First-principles data

trigonal ordered GaTe0.375Se0.375S0.25 (No. 156), neutral selenium monovacancy (site 2 of 3), supercell of 48 atoms by PBE+D3(BJ) => average outward breathing displacement of the defect's nearest neighbours -0.326 angstrom, maximum change in position of a host atom 0.326 angstrom
Co2Ni2Si7Ge (Fmm2), neutral Si vacancy (site 3 of 5), 24-atom cell by DFT (PBE) => average outward breathing displacement of the defect's nearest neighbours -0.009 angstrom, maximum change in position of a host atom 0.085 angstrom
CaRu2Ge2 (I4/mmm), neutral Ca-on-Ru antisite, 25-atom cell by DFT (PBE) => average outward breathing displacement of the defect's nearest neighbours 0.247 angstrom, maximum change in position of a host atom 0.247 angstrom
ThCr2Si2-type Ni2KSe2, neutral nickel monovacancy, supercell of 25 atoms by DFT (PBE) => average outward breathing displacement of the defect's nearest neighbours 0.019 angstrom, maximum change in position of a host atom 0.053 angstrom
hexagonal ordered W0.5Mo0.5N (No. 194), neutral tungsten monovacancy, (0001) biaxial strain ε = +0.75% (indexed on the ordered crystal's axes), 32 atoms per cell by DFT (PBE) => average outward breathing displacement of the defect's nearest neighbours 0.001 angstrom, maximum change in position of a host atom 0.113 angstrom
Sc4AlN5 (C2/m), neutral Sc vacancy (site 1 of 2), 30-atom cell by DFT (r2SCAN) => average outward breathing displacement of the defect's nearest neighbours 0.133 angstrom, maximum change in position of a host atom 0.218 angstrom
hexagonal NaO (No. 189), neutral sodium monovacancy (site 2 of 2), supercell of 36 atoms by DFT (PBE) => average outward breathing displacement of the defect's nearest neighbours 0.164 angstrom, maximum change in position of a host atom 0.203 angstrom
TiP-type HfP, neutral hafnium monovacancy, supercell of 32 atoms by DFT (r2SCAN) => average outward breathing displacement of the defect's nearest neighbours -0.033 angstrom, maximum change in position of a host atom 0.113 angstrom
monoclinic Sn2GeSe6 (No. 12), neutral selenium monovacancy (next to 2 Ge and 1 Sn), supercell of 27 atoms by PBE+D3(BJ) => average outward breathing displacement of the defect's nearest neighbours 0.270 angstrom, maximum change in position of a host atom 0.294 angstrom
MgO (Fm-3m), neutral Mg vacancy, 32-atom cell by r2SCAN+rVV10 => average outward breathing displacement of the defect's nearest neighbours 0.091 angstrom, maximum change in position of a host atom 0.091 angstrom
rhombohedral GeSb2S2Te2 (No. 160), neutral antimony-on-sulfur antisite defect (6-fold site), supercell of 28 atoms by rVV10 => average outward breathing displacement of the defect's nearest neighbours 0.103 angstrom, maximum change in position of a host atom 0.286 angstrom
tetragonal Nb2TaC3 (No. 139), neutral carbon monovacancy (next to 2 Nb and 4 Ta), supercell of 30 atoms by DFT (r2SCAN) => average outward breathing displacement of the defect's nearest neighbours 0.077 angstrom, maximum change in position of a host atom 0.101 angstrom